Ga3InN4 in Cm, monoclinic, +1% biaxial strain parallel to (100)
functional: LDA
directional harmonic mean hole mass ⟨1/m_h*⟩⁻¹: 0.304 m_e

W2MoTe2SSe3, sheet, -0.75% biaxial strain in its plane
functional: PBEsol
directional harmonic mean hole mass ⟨1/m_h*⟩⁻¹: 0.536 m_e

AlIn2Ga3N6 in Cm
functional: LDA
directional harmonic mean hole mass ⟨1/m_h*⟩⁻¹: 0.388 m_e

zinc blende InP in F-43m, cubic
functional: RPBE
directional harmonic mean hole mass ⟨1/m_h*⟩⁻¹: 0.144 m_e
lab value: hole mass = 0.6 m_e (298 K, density-of-states)

Ga5InSe4S2 in Cm, monoclinic, +1.2% biaxial strain parallel to (100)
functional: PBE+D3(BJ)
directional harmonic mean hole mass ⟨1/m_h*⟩⁻¹: 0.242 m_e
strain energy per atom: 1.068 meV per atom
mean in-plane stress σ_∥ (positive = tensile): 0.605 GPa

kalsilite (AlKSiO4) in P6_3, hexagonal
functional: r2SCAN
directional harmonic mean hole mass ⟨1/m_h*⟩⁻¹: 1.964 m_e

AlCuCs2Cl6 in P-3m1, trigonal
functional: PBEsol
remark: doubtful
directional harmonic mean hole mass ⟨1/m_h*⟩⁻¹: 8.751 m_e

CSi2O6 in C222, orthorhombic
functional: PBE+U
remark: doubtful
directional harmonic mean hole mass ⟨1/m_h*⟩⁻¹: 2.442 m_e

Mg2Pb2TeSe3 in R3m
functional: PBE
directional harmonic mean hole mass ⟨1/m_h*⟩⁻¹: 0.646 m_e

Cd2Cl3Br in P-6m2, hexagonal
functional: r2SCAN
remark: doubtful
directional harmonic mean hole mass ⟨1/m_h*⟩⁻¹: 3.360 m_e

Al2In2ScN5 in C2/m, monoclinic
functional: PBE
directional harmonic mean hole mass ⟨1/m_h*⟩⁻¹: 0.703 m_e

Al2GaAs3 in Imm2, orthorhombic
functional: optB88-vdW
directional harmonic mean hole mass ⟨1/m_h*⟩⁻¹: 0.187 m_e

Si9Ge3N16 in P1
functional: WC
remark: doubtful
directional harmonic mean hole mass ⟨1/m_h*⟩⁻¹: 1.488 m_e

MgGeNP in P3m1, trigonal, uniaxial strain ∥ [11-20]: +1%
functional: optB88-vdW
directional harmonic mean hole mass ⟨1/m_h*⟩⁻¹: 0.334 m_e

InAlO3 in R32, +2.25% uniaxial strain along [1-100]
functional: LDA
remark: doubtful
directional harmonic mean hole mass ⟨1/m_h*⟩⁻¹: 1.579 m_e

AlSc2YN4 in P4mm, tetragonal
functional: PBE
directional harmonic mean hole mass ⟨1/m_h*⟩⁻¹: 0.545 m_e